First-principles data

monazite-type EuPO₄ by r²SCAN shifted to the HSE06 gap -> refractive index at 589 nm for light polarized along b 1.94, refractive index at 589 nm approximately along c* 2.04, RI at 589 nm (vibration direction 8° from a) 2.10
tetragonal NaLiCu₂F₈ (space group I422, tetragonal) by r²SCAN shifted to the HSE06 gap -> ordinary refractive index at 589 nm 1.65, index of refraction along c at a wavelength of 589 nm 1.81
trigonal Tl₂Ba₃PuO₉ (space group P-3m1, trigonal) by r²SCAN shifted to the HSE06 gap -> ordinary refractive index at 589 nm 2.48, index of refraction along c at a wavelength of 589 nm 2.42
orthorhombic RbY₂AgS₄ (space group Cmcm, orthorhombic) by r²SCAN+rVV10 shifted to the HSE06 gap -> refractive index along the a axis at 589 nm 2.50, refractive index at 589 nm for light polarized along b 2.42, index of refraction along c at a wavelength of 589 nm 2.52
Na3FePd2O6 (space group P-1) by r²SCAN+U shifted to the HSE06 gap -> refractive index at 589 nm approximately along c* 2.25, principal refractive index at 589 nm (13° from b) 2.67, RI at 589 nm (vibration direction 38° from a) 2.80
tetragonal Cs₂NaSnOF₅ (space group I4mm, tetragonal) by r²SCAN shifted to the HSE06 gap -> ordinary refractive index at 589 nm 1.55, index of refraction along c at a wavelength of 589 nm 1.58
trigonal CsGa(SO₄)₂ (space group P-3, trigonal) by r²SCAN shifted to the HSE06 gap -> ordinary refractive index at 589 nm 1.60, index of refraction along c at a wavelength of 589 nm 1.61
trigonal CsYMgCl₆ (space group P312, trigonal) by r²SCAN+rVV10 shifted to the HSE06 gap -> ordinary refractive index at 589 nm 1.64, index of refraction along c at a wavelength of 589 nm 1.63
monoclinic Cs₆ZnCoO₅ (space group Cm, monoclinic) by r²SCAN+U+rVV10 shifted to the HSE06 gap -> n (λ = 589 nm, E at 30° to c) 1.92, refractive index at 589 nm for light polarized along b 1.96, RI at 589 nm (vibration direction 36° from a) 1.99
trigonal KCaSbI₆ (space group P312, trigonal) by r²SCAN shifted to the HSE06 gap+SOC -> ordinary refractive index at 589 nm 2.44, index of refraction along c at a wavelength of 589 nm 2.40
triclinic K₂UO₂(C₂O₄)(SO₄)·3H₂O (space group P-1, triclinic) by r²SCAN+U shifted to the HSE06 gap -> RI at 589 nm (vibration direction 37° from a) 1.59, refractive index at 589 nm approximately along c* 1.60, principal refractive index at 589 nm (30° from b) 1.63
monoclinic ErCu(TeO₃)₂Cl (space group P2₁/c, monoclinic) by r²SCAN shifted to the HSE06 gap -> n (λ = 589 nm, E at 3° to c) 1.87, refractive index at 589 nm for light polarized along b 1.97, 589 nm index of refraction with vibration direction approximately normal to (100) 2.05